Computed values

SnGeSe2 (P4/mmm, #123) | r2SCAN+rVV10 | formation enthalpy: -0.26 eV per atom
BaAuSF (Cmme, #67) | r2SCAN+rVV10 | formation enthalpy: -2.29 eV per atom
LuPtAu (I4mm) | PBEsol | formation enthalpy: -0.92 eV per atom
Tl2I3Br (I4mm) | r2SCAN | formation enthalpy: -0.58 eV per atom
PdSi3As4 (I-42m, #121) | r2SCAN+rVV10 | formation enthalpy: -0.05 eV per atom
NaRe3O9 (P4/mmm, #123) | r2SCAN | formation enthalpy: -1.82 eV per atom
Cd2OCl2 (Fddd) | r2SCAN+rVV10 | formation enthalpy: -1.31 eV per atom
CaI3(SCN) (P21, #4) | r2SCAN+rVV10 | formation enthalpy: -0.62 eV per atom
Th2Ir3Al9 (Cmcm, #63) | r2SCAN | formation enthalpy: -0.90 eV per atom
Sr2Hg2I (P63/mmc, #194) | PBEsol | formation enthalpy: -0.85 eV per atom
ZrTi3As2 (I4mm, #107) | r2SCAN | formation enthalpy: -1.00 eV per atom
HfRuSb (F-43m, #216) | r2SCAN | formation enthalpy: -0.60 eV per atom